Q: What does ωB97M-V//PBE0-D3(BJ) give for the gas-phase reaction Nb(OiPr)5 + NH3 → Nb(NH2)(OiPr)4 + iPrOH (remark: not checked against measurements)?
A: The reaction enthalpy at 298 K is 51.2 kJ/mol, the Gibbs free energy of reaction at 298 K and 1 bar is 42 kJ/mol, the Gibbs free energy of reaction at 500 K and 1 bar is 33 kJ/mol and the Gibbs free energy of reaction at 700 K and 1 bar is 24 kJ/mol.

Q: What does RPBE//rev-vdW-DF2 give for cleavage of chlorine from surface-bound Si₂Cl₆, with SiCl₂SiCl₃ and Cl both staying adsorbed, on tetragonal MoSi₂(112) terminated by silicon (remark: the saddle is mainly another motion than the bond's breaking)?
A: The E_TS − E(gas-phase reactant) is 1.16 eV.

Task: estimate the BEEF-vdW on rescaled rev-vdW-DF2 geometries result for Ge substituting for one Ru atom in the top layer of the Al/Ru-terminated RuAl(110) surface (remark: the same calculation in rev-vdW-DF2 missed its lab check on pure metals).
Answer: formation energy of substitutional Ge on the Ru site (referenced to the elemental solids) -0.64 eV and energy change on moving the impurity to this site from an equivalent site 4.2 Å below the surface -1.74 eV

Q: What does r²SCAN+rVV10 give for P_S in 2H-tungsten(IV) sulfide?
A: The Q_Bader(P), q = -1 is -0.58 e.

Task: estimate the transition-state theory on ωB97M-V//r²SCAN+rVV10 result for the reaction O-H* + Ru(tmm)(CO)3 → O-Ru(CO)3(tmm·H)* (Ru(tmm)(CO)3 = tricarbonyl(trimethylenemethane)ruthenium) on β-phase Si₃N₄(0001) covered by 6.0 OH and 6.0 NH per nm² (1.50 nm² cell, gas at 10 Pa) (remark: r2SCAN+rVV10 missed its lab check on sticking probabilities; a lower path may exist; the slab has a lower form).
Answer: activation energy of the reaction from the adsorbed state, from the local Arrhenius slope at 250 °C 1.43 eV, lg(k/s⁻¹) for the reaction starting from the adsorbed state, 250 °C -1.1, base-10 logarithm of the reverse rate coefficient in s⁻¹ at 250 °C 0.2 and log10(forward TOF / s⁻¹) at 250 °C, without the back reaction -8.5

Task: estimate the rev-vdW-DF2 result for the band of the Hf-Cl stretch of Cl bonded to Hf (2 modes per cell) at the reacting site after the step O-H* + HfCl4 → O-HfCl3* + HCl on (OH + H)/Si(100)-(2×1) with one pair on every dimer and all pairs oriented alike along the row (1.2 nm² cell) (remark: the product may have lower forms).
Answer: intensity-weighted band center in the harmonic approximation 353 cm⁻¹

Task: estimate the r2SCAN meta-GGA result for Hf_Sn in tetragonal rutile tin(IV) oxide (neutral).
Answer: on-site force constant of Hf along the softest direction 16.9 eV/Å², on-site force constant of Hf along the intermediate principal axis 22.3 eV/Å² and Hf self-force constant along the stiffest principal axis 28.8 eV/Å²

Q: What does binary-encounter-Bethe (BEB) theory on Hartree-Fock orbitals with an ωB97M-V threshold give for gaseous W(PF3)3 (name: tris(trifluorophosphine)tungsten) (remark: not checked against measurements; Hartree-Fock's electronic state may differ from DFT's)?
A: The electron-impact TICS at 70 eV is 19.8 Å², the electron-impact TICS at 100 eV is 20.6 Å², the electron-impact TICS at 200 eV is 18.3 Å², the electron-impact TICS at 500 eV is 11.8 Å² and the electron-impact TICS at 1000 eV is 7.45 Å².

Task: estimate the PBEsol on HSE06 geometries result for the Hᵢ-B_Si complex in 4H-carborundum (4H polytype, charge -1, spin 1/2, on the hexagonal site of Si, about C3v symmetry, nucleus: Si with 4 C at 1.88 to 1.89 Å, 4.77 Å from the atom with the most spin, mean of 3 alike) (remark: the isotropic part lacks core polarization).
Answer: isotropic HFCC of ²⁹Si -12.3 MHz and ²⁹Si anisotropic hyperfine parameter b (with A∥ = a + 2b) 0.07 MHz

Q: What does rev-vdW-DF2 give for As in place of one Al atom in the top plane of the Al/Rh-terminated RhAl(110) surface (remark: this method missed its lab check on pure metals)?
A: The formation energy of substitutional As at the Al site relative to AsH₃(g) − 3/2 H₂(g) and Al(s) is -0.34 eV and the energy change on moving the impurity to this site from an equivalent site 4.3 Å below the surface is -2.11 eV.

Task: estimate the r²SCAN+rVV10 result for zinc-blende Al₀.₇₅Sc₀.₂₅N co-doped with 8.33% Zn on the cation sublattice and 8.33% O on the anion sublattice (stress-free, one quasi-random Al32Sc12Zn4N44O4 cell).
Answer: ECN of N 3.9, mean bond length around N 1.934 Å, ECN of O 3.5 and mean bond length around O 1.980 Å

Q: What does rev-vdW-DF2 give for the reaction 2 Ni(acac)2(g) + 1/2 Si2Cl6(g) + 31/2 H2(g) → Ni2Si(s) + 10 C2H4(g) + 3 HCl(g) + 8 H2O(g) (acac: acetylacetonate) (remark: this method missed its lab check, putting depositions too far uphill)?
A: The reaction energy without zero-point or thermal corrections is 1.80 eV, the ΔG at 200 °C with each gas at 1 bar is -0.78 eV, the ΔG at 300 °C with each gas at 1 bar is -1.65 eV and the ΔG at 400 °C with each gas at 1 bar is -2.46 eV.